First-principles data

- CaSc2Pt3 (P4/mmm, tetragonal), +3% uniaxial strain along [001]: r2SCAN meta-GGA average Poisson strain -1.041 %
- NiAgGa4 (P4/mmm), -3% uniaxial strain along [001]: r2SCAN meta-GGA average Poisson strain 1.250 %
- In2S3 (indium sulfide) (R-3c, rhombohedral), +0.75% uniaxial strain along [0001]: HSE06 hybrid DFT average Poisson strain -0.194 %
- Ta2Mo2S7Te (P3m1, trigonal), +1% uniaxial strain along [1-100]: r2SCAN+D3(BJ) average Poisson strain -0.194 %
- TiCo6Ge6 (P6/mmm, hexagonal), -1.5% uniaxial strain along [0001]: r2SCAN meta-GGA average Poisson strain 0.479 %
- Sc4Co2NiZn (R-3m), +3% uniaxial strain along [1-100]: r2SCAN meta-GGA average Poisson strain -0.896 %
- Cu2NiSn (P4/mmm), -1.5% uniaxial strain along [110]: r2SCAN meta-GGA average Poisson strain 0.481 %
- Ca2TiO4 (P4122), +1% uniaxial strain along [001]: HSE06 hybrid DFT average Poisson strain -0.349 %
- Ba3NiO4 (R-3c, rhombohedral), +2% uniaxial strain along [0001]: r2SCAN meta-GGA average Poisson strain -0.487 %
- In3Ga3P5As (P3m1, trigonal), -2% uniaxial strain along [1-100]: r2SCAN meta-GGA average Poisson strain 0.501 %
- VPO5 (P42/mbc), +2% uniaxial strain along [001]: r2SCAN meta-GGA average Poisson strain -0.889 %
- sudovikovite (platinum diselenide), -0.5% uniaxial strain along [11-20]: r2SCAN+D3(BJ) average Poisson strain 0.295 %
- CoPt2Cu2 (P-3m1, trigonal), +1.2% uniaxial strain along [0001]: DFT (PBEsol) average Poisson strain -0.289 %
- hcp cobalt (P63/mmc, hexagonal), -1.6% uniaxial strain along [1-100]: DFT (PBEsol) average Poisson strain 0.484 %
- Ga5Al3Se5S3 (P3m1, trigonal), +1.5% uniaxial strain along [1-100]: HSE06+D3 average Poisson strain -0.285 %
- MgHg2ZnTe4 (P-4m2), +0.5% uniaxial strain along [001]: HSE06 hybrid DFT average Poisson strain -0.189 %
- Ga3Al2N4P (R3m), +1.2% uniaxial strain along [0001]: r2SCAN meta-GGA average Poisson strain -0.246 %
- Mo3Cr2 (P4/mmm, tetragonal), +1.2% uniaxial strain along [001]: r2SCAN meta-GGA average Poisson strain -0.317 %
- Mg2LaSmCu4 (P-6m2, hexagonal), +1% uniaxial strain along [0001]: DFT (PBEsol) average Poisson strain -0.379 %
- Sr3Cr2O8 (R-3m, rhombohedral), -0.75% uniaxial strain along [0001]: r2SCAN meta-GGA average Poisson strain 0.286 %
- In5P4Sb (I-4m2, tetragonal), +0.75% uniaxial strain along [001]: r2SCAN meta-GGA average Poisson strain -0.260 %
- VCu8 (I4/mmm, tetragonal), +4.5% uniaxial strain along [001]: DFT (PBEsol) (remark: not the ground state) average Poisson strain -1.741 %
- anti-CdI2-type dititanium oxide, -2% uniaxial strain along [1-100]: r2SCAN meta-GGA average Poisson strain 0.506 %
- V2TiZr2N5 (R3m), -1.5% uniaxial strain along [0001]: r2SCAN meta-GGA average Poisson strain 0.520 %